Simulation summary

Within r2SCAN, a (010)-oriented surface of Cu4Al [P2_1/m] (t_film = 8.3 Å) is found to have a vacuum work function of 4.88 eV.
Within MS2, BaPdSeS [P2_1/m] (remark: doubtful: it includes the strain energy of another functional's geometry) is found to have a formation energy from the elements of -1.29 eV per atom.
A tungsten dopant on a zirconium site in Hf3ZrRh2 [P4mm] (1-in-4 replacement) was studied in HSE06, where its ΔE_sub equals 1.29 eV.
Y substituting for Hf in Hf2S [P63/mmc] (1 in 16) was studied in HISS, where its D(E) averaged from about 0.4 eV below to about 0.4 eV above E_F equals 0.244 states/eV per atom.
Within WC, the (001) surface of ScIrGa2 [P21/m] (4.8 Å film) (remark: doubtful: it includes the strain energy of another functional's geometry) is found to have a surface energy σ of 1.39 J m-2.
A (001)-oriented surface of Ni3Si4 [C2/m] (t_film = 17.9 Å) was studied in MS-PBEl, where its D(E) averaged from about 0.2 eV below to about 0.2 eV above E_F equals 0.296 states/eV per atom.
Within HISS, a (001)-oriented surface of BaCu2HfSe4 [I222] (t_film = 4.2 Å) is found to have an IP of 6.32 eV.
A substitutional germanium atom in α-cobalt [P6_3/mmc] (with 2.78% germanium) was studied in r2SCAN, where its D(E) averaged from about 0.4 eV below to about 0.4 eV above E_F equals 0.815 states/eV per atom, its spin polarization around the Fermi energy equals -66.41 %, its net magnetic moment of the simulation cell (spin only) equals 59.16 μ_B and its highest spin magnetic moment among all atomic sites equals 1.791 μ_B.
Within r2SCAN, a (11-20)-oriented surface of RbErO2 [R-3m] (t_film = 5.2 Å) is found to have a magnetic moment per atom of 0.75 Bohr magnetons per atom.
Within r2SCAN+SOC, the (10-10) surface of Mg3Ir2PdIn3 [P-62m] (19.9 Å film) is found to have a vacuum work function of 4.16 eV.
An antimony dopant on a tellurium site in Sn3Te2S2 [P-1] (1-in-10 replacement) was studied in r2SCAN+D3(BJ) (remark: doubtful: it includes the strain energy of another functional's geometry), where its ΔE_sub equals 0.71 eV.
An antimony dopant on a silver site in silver aluminum oxide [P6_3/mmc] (1-in-8 replacement) was studied in PBEsol, where its ΔE_sub equals -0.28 eV.
Within AM05, a (11-20)-oriented surface of Hf2Ta2CN3 [P-3m1] (t_film = 4.6 Å) is found to have a vacuum work function of 3.37 eV.
Within optB88-vdW, Sc3Hf5N8 [R-3m] is found to have a D(E) averaged from about 0.4 eV below to about 0.4 eV above E_F of 0.259 states/eV per atom.
Within PBEsol, iridium [P6_3/mmc] is found to have a computed electronic band gap of 0.00 eV. Measurements on Ir (phase not stated) find a band gap of 0 eV (metallic, no gap).
The neutral fluorine vacancy (next to 1 Ca, 8 F, 2 La and 1 Na) in NaCaLaF6 [P3] (periodic cell with 27 atoms) was studied in PBEsol, where its net magnetic moment of the simulation cell (spin only) equals 1 μ_B and its highest spin magnetic moment among all atomic sites equals 0.085 μ_B.